compound; space group; method; formation energy [eV/atom]
MoVTiB₆; P6mm, #183; r2SCAN; -0.73